Calculated properties

With rev-vdW-DF2, we obtain for the band of the C-Si stretch of SiH bonded to C and two Cl (mixed with the skeletal bend at C bonded to four Si; one mode per cell) at the reacting site after the step SiH2Cl2(g) → SiHCl2* + H* (at the two atoms of one dimer (bare Si and bare C)) on clean Si(001)-2×1 (2.4 nm² cell) (remark: the product may have lower forms) a harmonic wavenumber of 795 cm^-1. Calculations on gaseous Hf(OH)⁺ (singlet, cation of: hydroxohafnium) with ωB97X-D3(BJ) yield a harmonic vibrational frequency of mode 1 of 4 (ascending order) of 443 cm^-1, a harmonic vibrational frequency of mode 2 of 4 (ascending order) of 455 cm^-1, a harmonic vibrational frequency of mode 3 of 4 (ascending order) of 843 cm^-1 and a harmonic vibrational frequency of mode 4 of 4 (ascending order) of 3871 cm^-1. Calculations on Sc on Si's site next to interstitial H in 4H-SiC [P63mc] (4H polytype, charge 0, Cs symmetry, local vibrational mode: the 3rd highest of 4, a bend or wag of H across its bond to C) with HSE06 at r2SCAN's lattice (remark: may lie within the host's longitudinal optical band) yield a harmonic wavenumber of 994 cm^-1. With r2SCAN, we obtain for the (C_Si–P_Si) defect complex in β-silicon nitride (charge +1, Cs symmetry, local vibrational mode: the 2nd highest of 5) a harmonic wavenumber of 1248 cm^-1, a harmonic frequency with ¹³C substituted for ¹²C at the defect C atom of 1237 cm^-1 and a harmonic vibrational frequency with one ¹⁴N atom 1.54 Å from the defect's P replaced by ¹⁵N of 1219 cm^-1.